Computed values

rhombohedral magnesium indium titanium oxide (MgIn2TiO6) (R3) by HSE06 => calculated lowest direct bandgap 4.36 eV, calculated band gap in the presence of spin-orbit coupling 4.34 eV
monoclinic Zn2MnTeO6 (C2/c) by r2SCAN+U => magnitude of the Mn quadrupole coupling constant 34.2 MHz, Mn NQR frequency ν_NQR (highest line) 9.77 MHz, electric field gradient V_zz at Te -6.87 ×10²¹ V/m², quadrupole asymmetry parameter for tellurium 0.19
double perovskite Cs2AgInF6 (Fm-3m) by r2SCAN => formation energy -2.64 eV atom⁻¹
TiIr6Al5 (Immm) by r2SCAN => density of states at the Fermi level with spin-orbit coupling 0.27 per eV per atom, atomization energy per atom with SOC 6.08 eV atom⁻¹
tetragonal Ti5IrGa2 intermetallic (I4/mmm) by r2SCAN => per-atom electron population of the occupied Ti(3d) states 3.0, E_F-referenced center of mass of the occupied Ti 3d partial DOS -1.66 eV, per-atom electron population of the occupied Ir(5d) states 7.8, E_F-referenced center of mass of the occupied Ir 5d partial DOS -3.81 eV, per-atom electron population of the occupied Ga(4s) states 1.2, E_F-referenced center of mass of the occupied Ga 4s partial DOS -7.09 eV
hexagonal strontium carbide (SrC18) (P-62m) by r2SCAN+rVV10 => width of the hyperbolic region 0.31 eV, average interband ε₂ between 800 and 2500 nm 12
monoclinic yttrium iridium silicide (Y3Ir3Si) (C2/m) by r2SCAN => Fermi-level density of states 0.44 per eV per atom
Cs3Ca2Br4Cl3 (Immm) by r2SCAN+rVV10 => ΔE(VB1–VB2) 0.00 eV